{"compound": "covellite CuS", "space_group": "P63/mmc", "system": "(10-10) surface, ending in Cu (out of Cu3S) over Cu2S (out of Cu3S) and 4 S", "method": "r2SCAN", "surface energy γ [J/m2]": 0.48}
{"compound": "Tm4Ni2InGe4", "space_group": "#12", "system": "(2 0 1) slab, Tm-terminated, with Ge beneath", "method": "r2SCAN", "mean in-plane tensile surface stress [N/m]": 1.3}